DFT results

Formula, Case, Theory, Remark, Result
gas-phase reaction [FeBr2]2 → 2 FeBr2, -, a collision-limit estimate on r2SCAN-D4//PBE0-D3(BJ), not checked against measurements; a ground state's spin is unsure, log10 of an upper bound on the high-pressure rate constant in s⁻¹ (200 °C) 0.6; log10 of an upper bound on the high-pressure rate constant in s⁻¹ (300 °C) 3.7; log10 of an upper bound on the high-pressure rate constant in s⁻¹ (400 °C) 5.9
single gas-phase pair of neutral Y and Pb atoms, "lowest electronic state found, relative to the separate atoms", scalar-relativistic MP2, not checked against measurements, interaction energy (0.35 Å apart) 10790.0 eV; interaction energy (0.5 Å apart) 3730.0 eV; interaction energy (0.6 Å apart) 2053.9 eV; interaction energy (0.7 Å apart) 1212.0 eV; interaction energy (0.8 Å apart) 733.3 eV; interaction energy (0.9 Å apart) 452.8 eV
gas-phase ion-pair formation e⁻ + Mo(NtBu)Cl → Mo(NtBu)⁺ + Cl⁻ + e⁻, -, ωB97M-V//ωB97X-D3(BJ), not checked against measurements, thermochemical threshold energy at 0 K 7.41 eV
amorphous 4:1:1 indium-gallium-zinc oxide, "O atom (bonded to 4 In; 3.15 Å from the defect) at an O vacancy (charge 0; the missing O was bonded to 2 In, 1 Ga and 1 Zn; nearest metals Ga at 1.3 Å, In at 2.0 Å, In at 2.4 Å, Zn at 2.5 Å and In at 3.5 Å)", HSE06 on r2SCAN geometries, such values missed their lab check; a learned potential made the glass, quadrupole coupling C_Q of ¹⁷O -2.51 MHz